Calculated properties

Compound & Symmetry & Case & Functional & Remark & Result \\
\hline
Ni$_2$NdSb$_2$ & P4/nmm, tetragonal & - & hybrid DFT (HSE06) & - & calculated bandgap 0.00 eV \\
Sc$_{2}$MnGe$_{2}$ (100) & P4/mbm & thickness t = 6.5 Å & PBEsol+DMFT & not the ground state & calculated bandgap 0.00 eV \\
ordered GaAs$_{0.375}$Sb$_{0.625}$ & Pm & Vac$_\text{Ga}$[0] defect (site 3 of 8), simulation box of 32 atoms & DFT (PBEsol) & - & DOS within ~0.4 eV of E$_{F}$ 0.285 states/eV per atom \\
VBr$_{2}$I & Cmcm & - & rVV10 & - & DOS within ~0.4 eV of E$_{F}$ 0.618 states/eV per atom; spin polarisation near the Fermi level 92.31 %; largest atomic spin magnetic moment 1.897 Bohr magnetons \\
YPdSn & P31m & Ni substituting for Pd (next to 6 Sn and 3 Y), 1 in 9 & DFT (PBEsol) & - & DOS within ~0.4 eV of E$_{F}$ 0.399 states/eV per atom \\
Rh (rhodium metal) & - & (001) film, around 9 angstroms thick, outermost rhodium swapped out for nickel & DFT (PBEsol) & - & avg. NN distance r$_{NN}$ 2.537 Å; out-of-plane distance between the outermost atoms 7.066 Å; nearest-neighbor distance between a substituted site and the rest of the film 2.501 Å \\
ordered Sr$_{0.5}$Ca$_{0.5}$UO$_{4}$ & P2/m & Vac$_\text{O}$[0] defect (site 3 of 4), simulation box of 24 atoms & DFT (PBEsol) & - & calculated max. energy gap near E$_{F}$ 2.257 eV; calculated HOMO-LUMO gap 0.000 eV \\
c-zirconium(IV) nitride & I-43d & Mn$_\text{Zr}$ defect, 1/12 substitution & WC & doubtful: the moment doesn't fit the electron count, so bands are partly filled on this k-mesh & net spin magnetic moment per cell 3.725 Bohr magnetons; largest atomic spin magnetic moment 3.449 Bohr magnetons \\
RbYIn2I6 & R3 & - & DFT (r2SCAN) & - & hole effective mass m$_{h}$* harmonically averaged over directions 0.795 m0; Hill-averaged shear modulus G$_{H}$ 1.81 GPa; E$_{VRH}$ 5.14 GPa; second-order elastic constant C$_{11}$ 14.63 GPa; second-order elastic constant C$_{12}$ 12.68 GPa; second-order elastic constant C$_{13}$ 9.31 GPa \\
Ba$_{2}$MgAl$_{2}$As$_{4}$ & C2/m & Vac$_\text{Al}$[0] defect, supercell size: 36 atoms, reference: pure elements & PBEsol+D3(BJ) & doubtful: it includes the strain energy of another functional's geometry & E$_{form}$ 2.12 eV \\
Co2Ge & Pnma & (100) surface, 7.4 Å film & DFT (PBEsol) & - & surface formation energy 1.98 J/m^2 \\
CaPt3Si & I4mm & (100) surface, 6.0 Å film & DFT (r2SCAN) & - & DOS within ~0.2 eV of E$_{F}$ 0.307 states/eV per atom \\